amorphous oxide of In and Ga in the atomic ratio 3:1, O atom (bonded to 2 In and 1 Ga; 2.98 Å from the defect) at an O vacancy (charge +2; the missing O was bonded to 3 In; nearest metals In at 2.4 Å, In at 2.6 Å, In at 2.8 Å, In at 2.8 Å and Ga at 2.9 Å) | r2SCAN meta-GGA (remark: not checked against measurements; a learned potential made the glass; without the cell's charged background, about 0.2 eV higher per unit of positive charge; with the core hole its sign may differ) | O 1s binding energy shift without final-state effects, relative to the O average in the defect-free film 0.29 eV | initial-state oxygen 1s core-electron binding energy minus that of the same atom without the defect 0.19 eV
a-InGaZnO (In:Ga:Zn = 3:2:1), O atom (neighbours Zn at 1.86 Å (which has 4 O), In at 2.07 Å (5 O), In at 2.09 Å (5 O); 1.98 Å from the defect) at an O vacancy (charge +2; the missing O was bonded to 2 In, 1 Ga and 1 Zn; nearest metals In at 2.5 Å, Zn at 2.5 Å, In at 2.6 Å, Ga at 3.1 Å and Ga at 3.1 Å) | r2SCAN meta-GGA (remark: not checked against measurements; a learned potential made the glass; without the cell's charged background, about 0.2 eV higher per unit of positive charge; with the core hole its sign may differ) | O 1s binding energy shift without final-state effects, relative to the O average in the defect-free film -0.23 eV | initial-state oxygen 1s core-electron binding energy minus that of the same atom without the defect -0.56 eV
amorphous In-Ga-Zn oxide (In:Ga:Zn = 2:3:1), O atom (bonded to 2 In and 1 Ga; 3.50 Å from the defect) at an O vacancy (charge 0; the missing O was bonded to 1 In, 1 Ga and 1 Zn; nearest metals In at 1.8 Å, Ga at 2.0 Å, Zn at 2.2 Å, In at 3.3 Å and In at 3.5 Å) | r2SCAN meta-GGA (remark: not checked against measurements; a learned potential made the glass; includes a lasting rearrangement of the glass; with the core hole its sign may differ) | O 1s binding energy shift without final-state effects, relative to the O average in the defect-free film -0.07 eV | initial-state oxygen 1s core-electron binding energy minus that of the same atom without the defect -0.10 eV
amorphous Ga-Zn oxide (Ga:Zn = 1:5), O atom (bonded to 1 Ga and 3 Zn; 3.87 Å from the defect) at an O vacancy holding one H (charge +1; as H on metal; the missing O was bonded to 1 Ga and 3 Zn; nearest metals Zn at 1.9 Å, Ga at 2.0 Å, Zn at 2.0 Å, Zn at 2.4 Å and Zn at 3.1 Å) | r2SCAN meta-GGA (remark: not checked against measurements; a learned potential made the glass; without the cell's charged background, about 0.2 eV higher per unit of positive charge; with the core hole its sign may differ) | O 1s binding energy shift without final-state effects, relative to the O average in the defect-free film 0.84 eV | initial-state oxygen 1s core-electron binding energy minus that of the same atom without the defect -0.12 eV
a-InGaZnO (In:Ga:Zn = 10:1:1), O atom (neighbours Zn at 2.06 Å (which has 5 O), In at 2.10 Å (5 O), In at 2.17 Å (6 O), In at 2.19 Å (6 O)), pristine structure from quench run 5 | r2SCAN meta-GGA (remark: not checked against measurements; a learned potential made the glass) | O 1s binding energy shift without final-state effects, relative to the O average in the defect-free film -0.07 eV
a-InGaZnO (In:Ga:Zn = 3:1:1), O atom (bonded to 1 In and 3 Ga; 2.57 Å from the defect) at an O vacancy holding two H (charge +2; as one H on metal and a hydroxyl; the missing O was bonded to 1 In and 2 Ga; nearest metals Ga at 1.9 Å, Ga at 2.2 Å, In at 2.8 Å, In at 3.4 Å and In at 3.5 Å) | r2SCAN meta-GGA (remark: not checked against measurements; a learned potential made the glass; without the cell's charged background, about 0.2 eV higher per unit of positive charge; with the core hole its sign may differ) | O 1s binding energy shift without final-state effects, relative to the O average in the defect-free film 0.05 eV | initial-state oxygen 1s core-electron binding energy minus that of the same atom without the defect 0.19 eV
amorphous Ga-Zn oxide (Ga:Zn = 2:1), O atom (bonded to 3 Ga and 1 Zn; 2.93 Å from the defect) at an O vacancy (charge +2; the missing O was bonded to 3 Ga; nearest metals Ga at 2.3 Å, Ga at 2.4 Å, Ga at 2.7 Å, Zn at 2.9 Å and Ga at 3.1 Å) | r2SCAN meta-GGA (remark: not checked against measurements; a learned potential made the glass; includes a lasting rearrangement of the glass; without the cell's charged background, about 0.2 eV higher per unit of positive charge; with the core hole its sign may differ) | O 1s binding energy shift without final-state effects, relative to the O average in the defect-free film 1.50 eV | initial-state oxygen 1s core-electron binding energy minus that of the same atom without the defect 0.30 eV
amorphous Ga-Zn oxide (Ga:Zn = 1:1), O atom (bonded to 1 Ga and 2 Zn; 3.73 Å from the defect) at an O vacancy (charge 0; the missing O was bonded to 1 Ga and 3 Zn; nearest metals Zn at 1.5 Å, Zn at 1.6 Å, Zn at 1.9 Å, Ga at 1.9 Å and Zn at 3.7 Å) | r2SCAN meta-GGA (remark: not checked against measurements; a learned potential made the glass; with the core hole its sign may differ) | O 1s binding energy shift without final-state effects, relative to the O average in the defect-free film -0.13 eV | initial-state oxygen 1s core-electron binding energy minus that of the same atom without the defect -0.04 eV
InGaZnO4 (amorphous), O atom (of a hydroxyl; neighbours Ga at 1.91 Å (which has 4 O), Ga at 2.12 Å (5 O); H at 0.967 Å; 0.97 Å from the defect) at interstitial H (charge -1; as a hydroxyl; nearest metals Ga at 2.6 Å, Ga at 2.7 Å, In at 2.9 Å, Ga at 3.0 Å and Ga at 3.4 Å) | r2SCAN meta-GGA (remark: not checked against measurements; a learned potential made the glass; metals trap two of the electrons, and in HSE06 such forms are almost never as stable as charge +1; includes a lasting rearrangement of the glass; without the cell's charged background, about 0.2 eV higher per unit of positive charge; with the core hole its sign may differ) | O 1s binding energy shift without final-state effects, relative to the O average in the defect-free film 0.47 eV | initial-state oxygen 1s core-electron binding energy minus that of the same atom without the defect 1.05 eV
a-InGaZnO (In:Ga:Zn = 1:3:2), O atom (bonded to 3 Ga; 3.48 Å from the defect) at an O vacancy with one H 2.6 Å away (charge -1; as H on metal; the missing O was bonded to 1 Ga and 3 Zn; the metals nearest to the vacant site are Ga at 1.5 Å, Zn at 1.7 Å, Zn at 1.8 Å, Zn at 3.0 Å and Ga at 3.3 Å) | r2SCAN meta-GGA (remark: not checked against measurements; a learned potential made the glass; metals trap two of the electrons, and in HSE06 such forms are almost never as stable as charge +1; without the cell's charged background, about 0.2 eV higher per unit of positive charge; with the core hole its sign may differ) | O 1s binding energy shift without final-state effects, relative to the O average in the defect-free film 0.34 eV | initial-state oxygen 1s core-electron binding energy minus that of the same atom without the defect -0.39 eV
amorphous In-Ga oxide (In:Ga = 1:5), O atom (bonded to 3 Ga; 2.59 Å from the defect) at an O vacancy holding one H (charge -1; as H on metal; the missing O was bonded to 1 In and 2 Ga; nearest metals Ga at 1.7 Å, In at 1.9 Å, Ga at 2.1 Å, Ga at 3.1 Å and Ga at 3.6 Å) | r2SCAN meta-GGA (remark: not checked against measurements; a learned potential made the glass; metals trap two of the electrons, and in HSE06 such forms are almost never as stable as charge +1; without the cell's charged background, about 0.2 eV higher per unit of positive charge; with the core hole its sign may differ) | O 1s binding energy shift without final-state effects, relative to the O average in the defect-free film 0.34 eV | initial-state oxygen 1s core-electron binding energy minus that of the same atom without the defect 0.14 eV
a-InGaZnO (In:Ga:Zn = 4:1:1), O atom (bonded to 2 In and 1 Ga; to 3 In and 1 Ga without the defect; 3.39 Å from the defect) at an O vacancy with one H 4.0 Å away (charge -1; as H on metal; the missing O was bonded to 4 In; the metals nearest to the vacant site are In at 1.7 Å, In at 1.9 Å, In at 2.0 Å, Zn at 3.7 Å and Ga at 3.8 Å) | r2SCAN meta-GGA (remark: not checked against measurements; a learned potential made the glass; metals trap two of the electrons, and in HSE06 such forms are almost never as stable as charge +1; without the cell's charged background, about 0.2 eV higher per unit of positive charge; with the core hole its sign may differ) | O 1s binding energy shift without final-state effects, relative to the O average in the defect-free film 0.24 eV | initial-state oxygen 1s core-electron binding energy minus that of the same atom without the defect -0.25 eV
Ga2O3 (amorphous), O atom (bonded to 3 Ga; 3.37 Å from the defect) at interstitial H (charge -1; as a hydroxyl; nearest metals Ga at 2.5 Å, Ga at 2.5 Å, Ga at 2.8 Å, Ga at 2.9 Å and Ga at 3.1 Å) | r2SCAN meta-GGA (remark: not checked against measurements; a learned potential made the glass; metals trap two of the electrons; without the cell's charged background, about 0.2 eV higher per unit of positive charge; with the core hole its sign may differ) | O 1s binding energy shift without final-state effects, relative to the O average in the defect-free film -0.55 eV | initial-state oxygen 1s core-electron binding energy minus that of the same atom without the defect -0.10 eV
amorphous oxide of In and Ga in the atomic ratio 1:2, O atom (bonded to 2 In and 1 Ga; 2.55 Å from the defect) at interstitial H (charge -1; as H on metal; nearest metals Ga at 1.6 Å, In at 2.5 Å, Ga at 2.7 Å, Ga at 2.8 Å and In at 3.5 Å) | r2SCAN meta-GGA (remark: not checked against measurements; a learned potential made the glass; usually not the lowest form at this charge; includes a lasting rearrangement of the glass; without the cell's charged background, about 0.2 eV higher per unit of positive charge; with the core hole its sign may differ) | O 1s binding energy shift without final-state effects, relative to the O average in the defect-free film 0.13 eV | initial-state oxygen 1s core-electron binding energy minus that of the same atom without the defect 0.07 eV
amorphous oxide of Ga and Zn in the atomic ratio 1:2, O atom (neighbours Ga at 1.81 Å (which has 4 O), Zn at 1.93 Å (4 O), Ga at 2.21 Å (5 O); 2.85 Å from the defect) at interstitial H (charge -1; as H on metal; nearest metals Zn at 1.6 Å, Zn at 1.7 Å, Ga at 2.7 Å, Zn at 3.0 Å and Ga at 3.5 Å) | r2SCAN meta-GGA (remark: not checked against measurements; a learned potential made the glass; usually not the lowest form at this charge; includes a lasting rearrangement of the glass; without the cell's charged background, about 0.2 eV higher per unit of positive charge; with the core hole its sign may differ) | O 1s binding energy shift without final-state effects, relative to the O average in the defect-free film -0.73 eV | initial-state oxygen 1s core-electron binding energy minus that of the same atom without the defect -1.12 eV
amorphous In-Ga oxide (In:Ga = 2:1), O atom (neighbours Ga at 1.88 Å (which has 5 O), In at 2.03 Å (4 O), In at 2.28 Å (6 O), In at 2.31 Å (6 O); 3.87 Å from the defect) at an O vacancy (charge +2; the missing O was bonded to 2 In and 1 Ga; nearest metals Ga at 2.0 Å, In at 2.0 Å, In at 2.5 Å, In at 3.4 Å and In at 3.4 Å) | r2SCAN meta-GGA (remark: not checked against measurements; a learned potential made the glass; without the cell's charged background, about 0.2 eV higher per unit of positive charge; with the core hole its sign may differ) | O 1s binding energy shift without final-state effects, relative to the O average in the defect-free film 0.41 eV | initial-state oxygen 1s core-electron binding energy minus that of the same atom without the defect 0.89 eV
amorphous oxide of Ga and Zn in the atomic ratio 5:1, O atom (bonded to 3 Ga; 3.40 Å from the defect) at an O vacancy (charge 0; the missing O was bonded to 3 Ga; nearest metals Ga at 1.5 Å, Ga at 1.7 Å, Ga at 2.4 Å, Ga at 3.1 Å and Ga at 3.4 Å) | r2SCAN meta-GGA (remark: not checked against measurements; a learned potential made the glass; with the core hole its sign may differ) | O 1s binding energy shift without final-state effects, relative to the O average in the defect-free film 0.29 eV | initial-state oxygen 1s core-electron binding energy minus that of the same atom without the defect 0.05 eV
amorphous In-Ga-Zn oxide (In:Ga:Zn = 2:1:3), O atom (bonded to 1 In and 2 Zn; 3.71 Å from the defect) at interstitial H (charge -1; as H on metal; nearest metals Ga at 1.6 Å, In at 2.1 Å, In at 2.9 Å, Zn at 3.4 Å and Ga at 3.7 Å) | r2SCAN meta-GGA (remark: not checked against measurements; a learned potential made the glass; usually not the lowest form at this charge; includes a lasting rearrangement of the glass; without the cell's charged background, about 0.2 eV higher per unit of positive charge; with the core hole its sign may differ) | O 1s binding energy shift without final-state effects, relative to the O average in the defect-free film -0.35 eV | initial-state oxygen 1s core-electron binding energy minus that of the same atom without the defect -0.02 eV
amorphous In-Ga-Zn oxide (In:Ga:Zn = 1:3:6), O atom (bonded to 1 In, 1 Ga and 1 Zn; 3.54 Å from the defect) at interstitial H (charge +1; as a hydroxyl; nearest metals Zn at 2.3 Å, Zn at 2.4 Å, Zn at 2.8 Å, Zn at 2.9 Å and In at 2.9 Å) | r2SCAN meta-GGA (remark: not checked against measurements; a learned potential made the glass; without the cell's charged background, about 0.2 eV higher per unit of positive charge; with the core hole its sign may differ) | O 1s binding energy shift without final-state effects, relative to the O average in the defect-free film 0.07 eV | initial-state oxygen 1s core-electron binding energy minus that of the same atom without the defect 0.03 eV
amorphous oxide of In and Zn in the atomic ratio 1:1, O atom (bonded to 4 In; 3.68 Å from the defect) at an O vacancy holding one H (charge +1; as H on metal; the missing O was bonded to 2 In and 2 Zn; nearest metals Zn at 1.9 Å, In at 2.1 Å, Zn at 2.6 Å, In at 3.0 Å and In at 3.6 Å) | r2SCAN meta-GGA (remark: not checked against measurements; a learned potential made the glass; without the cell's charged background, about 0.2 eV higher per unit of positive charge; with the core hole its sign may differ) | O 1s binding energy shift without final-state effects, relative to the O average in the defect-free film 0.42 eV | initial-state oxygen 1s core-electron binding energy minus that of the same atom without the defect -0.09 eV
amorphous oxide of In and Zn in the atomic ratio 1:3, O atom (bonded to 1 In and 3 Zn; 2.86 Å from the defect) at interstitial H (charge -1; as a hydroxyl; nearest metals Zn at 2.4 Å, Zn at 2.7 Å, Zn at 2.7 Å, In at 2.8 Å and In at 2.9 Å) | r2SCAN meta-GGA (remark: not checked against measurements; a learned potential made the glass; it may ionize in a larger cell; metals trap two of the electrons, and in HSE06 such forms are almost never as stable as charge +1; includes a lasting rearrangement of the glass; without the cell's charged background, about 0.2 eV higher per unit of positive charge; with the core hole its sign may differ) | O 1s binding energy shift without final-state effects, relative to the O average in the defect-free film -0.10 eV | initial-state oxygen 1s core-electron binding energy minus that of the same atom without the defect -0.38 eV
a-InGaZnO (In:Ga:Zn = 1:4:1), O atom (bonded to 1 In, 1 Ga and 1 Zn; 3.70 Å from the defect) at an O vacancy with one H 2.6 Å away (charge -1; as H on metal; the missing O was bonded to 1 In and 2 Ga; the metals nearest to the vacant site are Ga at 1.4 Å, In at 1.9 Å, Ga at 2.1 Å, Zn at 3.1 Å and Ga at 3.4 Å) | r2SCAN meta-GGA (remark: not checked against measurements; a learned potential made the glass; metals trap two of the electrons, and in HSE06 such forms are almost never as stable as charge +1; without the cell's charged background, about 0.2 eV higher per unit of positive charge; with the core hole its sign may differ) | O 1s binding energy shift without final-state effects, relative to the O average in the defect-free film -0.23 eV | initial-state oxygen 1s core-electron binding energy minus that of the same atom without the defect -0.07 eV
amorphous In-Ga-Zn oxide (In:Ga:Zn = 2:1:2), O atom (bonded to 2 In and 1 Zn; 3.93 Å from the defect) at interstitial H (charge +1; as a hydroxyl; nearest metals In at 2.6 Å, In at 2.7 Å, Ga at 2.7 Å, In at 2.8 Å and In at 3.0 Å) | r2SCAN meta-GGA (remark: not checked against measurements; a learned potential made the glass; without the cell's charged background, about 0.2 eV higher per unit of positive charge; with the core hole its sign may differ) | O 1s binding energy shift without final-state effects, relative to the O average in the defect-free film 0.32 eV | initial-state oxygen 1s core-electron binding energy minus that of the same atom without the defect 0.20 eV
amorphous oxide of In and Zn in the atomic ratio 1:2, O atom (bonded to 2 In and 2 Zn; 2.61 Å from the defect) at an O vacancy holding one H (charge -1; as H on metal; the missing O was bonded to 3 In and 1 Zn; nearest metals In at 2.2 Å, In at 2.2 Å, Zn at 2.3 Å, In at 2.3 Å and In at 3.1 Å) | r2SCAN meta-GGA (remark: not checked against measurements; a learned potential made the glass; it may ionize in a larger cell; metals trap two of the electrons, and in HSE06 such forms are almost never as stable as charge +1; without the cell's charged background, about 0.2 eV higher per unit of positive charge; with the core hole its sign may differ) | O 1s binding energy shift without final-state effects, relative to the O average in the defect-free film 0.12 eV | initial-state oxygen 1s core-electron binding energy minus that of the same atom without the defect 0.01 eV
amorphous In-Ga-Zn oxide (In:Ga:Zn = 3:1:2), O atom (bonded to 3 In; 2.47 Å from the defect) at an O vacancy (charge 0; the missing O was bonded to 3 In and 1 Ga; nearest metals In at 1.5 Å, Ga at 1.8 Å, In at 2.3 Å, In at 2.4 Å and Zn at 3.0 Å) | r2SCAN meta-GGA (remark: not checked against measurements; a learned potential made the glass; it may ionize in a larger cell; with the core hole its sign may differ) | O 1s binding energy shift without final-state effects, relative to the O average in the defect-free film -0.12 eV | initial-state oxygen 1s core-electron binding energy minus that of the same atom without the defect 0.24 eV
In2O3 (amorphous), O atom (bonded to 4 In; 3.81 Å from the defect) at an O vacancy holding one H (charge +1; as H on metal; the missing O was bonded to 4 In; nearest metals In at 2.2 Å, In at 2.3 Å, In at 2.3 Å, In at 2.6 Å and In at 3.9 Å) | r2SCAN meta-GGA (remark: not checked against measurements; a learned potential made the glass; without the cell's charged background, about 0.2 eV higher per unit of positive charge; with the core hole its sign may differ) | O 1s binding energy shift without final-state effects, relative to the O average in the defect-free film 0.38 eV | initial-state oxygen 1s core-electron binding energy minus that of the same atom without the defect 0.09 eV
a-InGaZnO (In:Ga:Zn = 1:1:2), O atom (bonded to 1 In, 1 Ga and 1 Zn; 3.18 Å from the defect) at an O vacancy holding two H (charge +2; as one H on metal and a hydroxyl; the missing O was bonded to 1 Ga and 2 Zn; nearest metals Ga at 1.9 Å, Zn at 2.0 Å, Zn at 2.5 Å, Ga at 3.3 Å and Zn at 3.4 Å) | r2SCAN meta-GGA (remark: not checked against measurements; a learned potential made the glass; without the cell's charged background, about 0.2 eV higher per unit of positive charge; with the core hole its sign may differ) | O 1s binding energy shift without final-state effects, relative to the O average in the defect-free film 0.10 eV | initial-state oxygen 1s core-electron binding energy minus that of the same atom without the defect 0.15 eV
amorphous In-Ga-Zn oxide (In:Ga:Zn = 1:2:1), O atom (neighbours Ga at 1.86 Å (which has 4 O), Zn at 1.96 Å (4 O), Ga at 2.02 Å (5 O), In at 2.46 Å (5 O); 2.75 Å from the defect) at an O vacancy holding one H (charge -1; as H on metal; the missing O was bonded to 1 In and 2 Ga; nearest metals Ga at 1.9 Å, In at 2.0 Å, Ga at 2.5 Å, Zn at 2.7 Å and In at 3.1 Å) | r2SCAN meta-GGA (remark: not checked against measurements; a learned potential made the glass; metals trap two of the electrons, and in HSE06 such forms are almost never as stable as charge +1; includes a lasting rearrangement of the glass; without the cell's charged background, about 0.2 eV higher per unit of positive charge; with the core hole its sign may differ) | O 1s binding energy shift without final-state effects, relative to the O average in the defect-free film 0.22 eV | initial-state oxygen 1s core-electron binding energy minus that of the same atom without the defect 0.35 eV
amorphous oxide of In and Zn in the atomic ratio 1:5, O atom (neighbours Zn at 1.94 Å (which has 4 O), Zn at 1.95 Å (4 O), Zn at 2.09 Å (5 O), In at 2.15 Å (5 O)), pristine structure from quench run 4 | r2SCAN meta-GGA (remark: not checked against measurements; a learned potential made the glass) | O 1s binding energy shift without final-state effects, relative to the O average in the defect-free film -0.13 eV
amorphous In-Zn oxide (In:Zn = 2:1), O atom (bonded to 4 In; 3.90 Å from the defect) at interstitial H (charge -1; as H on metal; nearest metals In at 1.8 Å, Zn at 2.2 Å, Zn at 2.5 Å, In at 2.7 Å and In at 3.0 Å) | r2SCAN meta-GGA (remark: not checked against measurements; a learned potential made the glass; usually not the lowest form at this charge; includes a lasting rearrangement of the glass; without the cell's charged background, about 0.2 eV higher per unit of positive charge; with the core hole its sign may differ) | O 1s binding energy shift without final-state effects, relative to the O average in the defect-free film 0.00 eV | initial-state oxygen 1s core-electron binding energy minus that of the same atom without the defect 0.03 eV
amorphous In-Ga-Zn oxide (In:Ga:Zn = 5:1:6), O atom (neighbours Zn at 1.91 Å (which has 4 O), Zn at 1.97 Å (5 O), Zn at 2.05 Å (5 O), In at 2.06 Å (5 O)), defect-free, quenched sample 5 | r2SCAN meta-GGA (remark: not checked against measurements; a learned potential made the glass) | O 1s binding energy shift without final-state effects, relative to the O average in the defect-free film 0.05 eV